{"formula": "rhombohedral Ni1 Pd1", "sg": "R-3m", "xc": "PW91", "average DOS within approximately ±0.2 eV of the Fermi level [states/eV per atom]": 1.566, "average v_F [10⁵ m/s]": 2.550, "spin polarisation near the Fermi level [%]": -71.13, "largest on-site spin moment [μ_B]": 0.808}
{"formula": "tetragonal N2 Nb1 Ti1", "sg": "P4/mmm", "case": "under uniaxial strain of +1% in the [001] direction, other dimensions fixed", "xc": "PBEsol", "average DOS within approximately ±0.2 eV of the Fermi level [states/eV per atom]": 0.437, "average v_F [10⁵ m/s]": 8.328, "strain energy per atom [meV atom⁻¹]": 1.867, "uniaxial normal stress (compression negative) [GPa]": 6.847}
{"formula": "tetragonal Mg1 P1 Pd5", "sg": "P4/mmm", "xc": "PBE", "remark": "doubtful", "average DOS within approximately ±0.2 eV of the Fermi level [states/eV per atom]": 0.308}
{"formula": "anti-NiAs-type niobium mononitride", "case": "uniaxial strain ∥ [0001]: +2%", "xc": "PBEsol", "average DOS within approximately ±0.2 eV of the Fermi level [states/eV per atom]": 0.195, "average v_F [10⁵ m/s]": 4.378, "strain energy per atom [meV atom⁻¹]": 7.196, "uniaxial normal stress (compression negative) [GPa]": 11.28}
{"formula": "MnFeCoNi", "sg": "P2/m", "case": "-0.75% biaxial strain in the (001) plane", "xc": "PBE", "average DOS within approximately ±0.2 eV of the Fermi level [states/eV per atom]": 1.528, "average v_F [10⁵ m/s]": 2.198, "spin polarisation near the Fermi level [%]": 8.67, "largest on-site spin moment [μ_B]": 2.048, "strain energy per atom [meV atom⁻¹]": -0.094, "average of the two in-plane principal stresses (tension taken as positive) [GPa]": -1.245}
{"formula": "orthorhombic C3 Nb1 Si1 V3", "sg": "Immm", "xc": "PBE", "average DOS within approximately ±0.2 eV of the Fermi level [states/eV per atom]": 0.709}
{"formula": "TaRu2", "sg": "Fd-3m", "xc": "rev-vdW-DF2", "average DOS within approximately ±0.2 eV of the Fermi level [states/eV per atom]": 1.225}
{"formula": "orthorhombic Fe2 Ni1 Pt1", "sg": "Pmmm", "xc": "r²SCAN", "average DOS within approximately ±0.2 eV of the Fermi level [states/eV per atom]": 0.560, "average v_F [10⁵ m/s]": 4.882, "spin polarisation near the Fermi level [%]": -51.65, "largest on-site spin moment [μ_B]": 3.013}
{"formula": "orthorhombic Nb2 Si4 Ti1 Zr1", "sg": "Pmm2", "xc": "r²SCAN", "average DOS within approximately ±0.2 eV of the Fermi level [states/eV per atom]": 0.453}
{"formula": "tetragonal Ba2 O6 Pb1 Sn1", "sg": "P4/mmm", "case": "uniaxial strain ∥ [110]: +1%", "xc": "PBEsol", "remark": "doubtful: the average over energy may be far from the value at the Fermi level itself, and can even change the other way", "average DOS within approximately ±0.2 eV of the Fermi level [states/eV per atom]": 0.219}
{"formula": "PdPt3Si4", "sg": "Amm2", "case": "+1% uniaxial strain along [010]", "xc": "PBE", "remark": "doubtful", "average DOS within approximately ±0.2 eV of the Fermi level [states/eV per atom]": 0.142}
{"formula": "Ni2GeSi", "sg": "P21", "xc": "PBE", "average DOS within approximately ±0.2 eV of the Fermi level [states/eV per atom]": 0.360}
{"formula": "Nb1 S1 Se1", "case": "2D form, under an in-plane biaxial strain of +3%", "xc": "LDA", "average DOS within approximately ±0.2 eV of the Fermi level [states/eV per atom]": 0.962, "strain energy per atom [meV atom⁻¹]": 23.91, "mean normal membrane stress (tension positive) [N/m]": 3.713}
{"formula": "hexagonal LaTe (lanthanum monotelluride)", "sg": "P63mc", "xc": "AM05", "average DOS within approximately ±0.2 eV of the Fermi level [states/eV per atom]": 2.026, "average v_F [10⁵ m/s]": 1.560}
{"formula": "hexagonal Li1 Rh1", "sg": "P-6m2", "xc": "PBEsol", "average DOS within approximately ±0.2 eV of the Fermi level [states/eV per atom]": 0.853}
{"formula": "L12 Ni3Ge", "xc": "RPBE", "remark": "doubtful", "average DOS within approximately ±0.2 eV of the Fermi level [states/eV per atom]": 0.520}
{"formula": "tetragonal Nb1 O6 Sr2 Ti1", "sg": "P4/mmm", "case": "+0.5% isotropic strain within the (001) plane", "xc": "PBEsol", "average DOS within approximately ±0.2 eV of the Fermi level [states/eV per atom]": 0.198, "strain energy per atom [meV atom⁻¹]": 0.699, "average of the two in-plane principal stresses (tension taken as positive) [GPa]": 1.999}
{"formula": "monoclinic Lu1 Zr1", "sg": "Cm", "xc": "PBEsol", "average DOS within approximately ±0.2 eV of the Fermi level [states/eV per atom]": 1.208}
{"formula": "trigonal Mo1 N2 Ta1", "sg": "P-3m1", "xc": "LDA", "average DOS within approximately ±0.2 eV of the Fermi level [states/eV per atom]": 0.385}
{"formula": "Si3C", "sg": "P-4m2", "xc": "LDA+SOC", "average DOS within approximately ±0.2 eV of the Fermi level [states/eV per atom]": 0.125}
{"formula": "HfC", "sg": "Fm-3m", "case": "on the lattice of TiC", "xc": "SCAN", "average DOS within approximately ±0.2 eV of the Fermi level [states/eV per atom]": 0.115}
{"formula": "hcp technetium", "xc": "PBE", "average DOS within approximately ±0.2 eV of the Fermi level [states/eV per atom]": 0.970, "average v_F [10⁵ m/s]": 5.178}
{"formula": "GaBPSb", "sg": "Pmm2", "xc": "rVV10", "average DOS within approximately ±0.2 eV of the Fermi level [states/eV per atom]": 0.387, "average v_F [10⁵ m/s]": 6.941}
{"formula": "monoclinic Mo1 Nb1 W2", "sg": "P2/m", "case": "+1% isotropic strain within the (001) plane", "xc": "AM05", "average DOS within approximately ±0.2 eV of the Fermi level [states/eV per atom]": 0.421, "average v_F [10⁵ m/s]": 7.715, "strain energy per atom [meV atom⁻¹]": 4.411, "average of the two in-plane principal stresses (tension taken as positive) [GPa]": 4.439}
{"formula": "GeSb2Se4", "sg": "R-3m", "xc": "LDA", "average DOS within approximately ±0.2 eV of the Fermi level [states/eV per atom]": 0.345}
{"formula": "RhCoAl2", "sg": "P4/mmm", "case": "+1.5% uniaxial strain along [100]", "xc": "SCAN", "average DOS within approximately ±0.2 eV of the Fermi level [states/eV per atom]": 0.340, "average v_F [10⁵ m/s]": 3.705}
{"formula": "Pt2Mo-type VNi2", "case": "+1.5% isotropic strain within the (010) plane", "xc": "PBEsol", "average DOS within approximately ±0.2 eV of the Fermi level [states/eV per atom]": 0.873, "average v_F [10⁵ m/s]": 3.322, "strain energy per atom [meV atom⁻¹]": 3.015, "average of the two in-plane principal stresses (tension taken as positive) [GPa]": 2.833}
{"formula": "SbAl3N4", "sg": "P-43m", "xc": "PW91", "average DOS within approximately ±0.2 eV of the Fermi level [states/eV per atom]": 0.342}
{"formula": "L11 NiCu", "xc": "PBE", "remark": "doubtful", "average DOS within approximately ±0.2 eV of the Fermi level [states/eV per atom]": 0.834, "spin polarisation near the Fermi level [%]": -22.24}
{"formula": "trigonal Sn1 Ti1", "sg": "P-3m1", "xc": "MS2", "average DOS within approximately ±0.2 eV of the Fermi level [states/eV per atom]": 0.827, "average v_F [10⁵ m/s]": 2.984, "spin polarisation near the Fermi level [%]": -29.28, "largest on-site spin moment [μ_B]": 1.055}
{"formula": "GeSSe", "sg": "P3m1", "xc": "PBE", "average DOS within approximately ±0.2 eV of the Fermi level [states/eV per atom]": 0.185}
{"formula": "hexagonal Mo1 N2 Ti1", "sg": "P63/mmc", "case": "under 12 GPa pressure", "xc": "PBEsol", "average DOS within approximately ±0.2 eV of the Fermi level [states/eV per atom]": 0.578}